Computed values

orthorhombic Mo2NiPt (Pmm2, orthorhombic) (1/1 SL) was studied in WC, where its DOS within ~0.4 eV of EF equals 0.768 states/eV per atom.
Within HSE06, tetragonal Ga2Nb2TaW (P4mm, tetragonal) (1/1 SL) is found to have a DOS within ~0.4 eV of EF of 0.449 states/eV per atom.
orthorhombic Al4Ca2GeSn (Cmmm, orthorhombic) was studied in r2SCAN+D3(BJ), where its DOS within ~0.4 eV of EF equals 0.404 states/eV per atom.
rhombohedral Cr3Ge2Mo3 (R32, rhombohedral) (1/1 SL) was studied in r²SCAN, where its DOS within ~0.4 eV of EF equals 0.638 states/eV per atom.
CrTi2HfC4 (Cm) was studied in WC, where its DOS within ~0.4 eV of EF equals 0.393 states/eV per atom, its spin polarization P close to the Fermi level equals 34.17 % and its largest single-site spin moment (m_max) equals 1.183 Bohr magnetons.
Within LDA, hexagonal AlC2InV4 (P-6m2, hexagonal) (1/1 SL) is found to have a DOS within ~0.4 eV of EF of 0.625 states/eV per atom.
Within WC, tetragonal AlGaLa2Mg2Y2 (P4mm, tetragonal) (1/1 SL) is found to have a DOS within ~0.4 eV of EF of 0.838 states/eV per atom.
Mn2Co2SiGe (P-3m1) (2 + 2 superlattice) was studied in LDA, where its DOS within ~0.4 eV of EF equals 0.849 states/eV per atom, its spin polarization P close to the Fermi level equals -17.25 %, its isotropic shear modulus μ (Hill approximation) equals 82.09 GPa, its Hill Young's modulus EH equals 220.2 GPa, its largest single-site spin moment (m_max) equals 2.126 Bohr magnetons and its MAE per atom (> 0 for easy axis) equals -0.012 meV per atom.